Q: What does SG4 give for Pb substituting for Ag in AgIn (P6/mmm) (1 in 18) (remark: doubtful: it includes the strain energy of another functional's geometry)?
A: The energy of substitution is 1.18 eV.

Task: estimate the HISS result for In₇FeSe₈ (No. 8) (far pair).
Answer: total spin magnetic moment of the cell 8 Bohr magnetons and highest spin moment of any atom 3.730 Bohr magnetons

Q: What does HSE06 give for an In₂PSb(010) slab (No. 8) (4.4 Å film)?
A: The average nearest-neighbor distance is 2.570 Å, the slab thickness between the outermost nuclei is 3.346 Å and the smallest interatomic separation is 2.486 Å.

Task: estimate the r2SCAN result for a neutral Sc-on-Al antisite (Sc_Al) (site 2 of 2) in Sc₂InAl₃N₆ (No. 164) (48-atom cell).
Answer: average displacement of first-nearest-neighbor atoms away from the defect site 0.079 Å and largest host-atom relaxation distance 0.095 Å